Calculated properties

formula & system & functional & Si-O distance (bond to the leaving group) [Å] \\
\hline
the first intermediate in the aqueous cleavage of the Si-O bond of Si(OH)2F-OSiH3 (a cluster model of SiO2) by HF2⁻ & 6 further explicit waters, etchant at 1 mol/L, associative path; at this point: adduct & B3LYP-D4/C-PCM & 1.662 \\